r²SCAN+rVV10 gives Cl4 H4 In1 N1 (I4<sub>1</sub>/a, tetragonal) an electron occupation of the 5p subshell per indium atom of 0.8, a DOS-weighted average of E − E<sub>VBM</sub> over occupied In 5p states of -1.98 eV, an electron occupation of the 3p subshell per chlorine atom of 5.5 and a DOS-weighted average of E − E<sub>VBM</sub> over occupied Cl 3p states of -0.96 eV.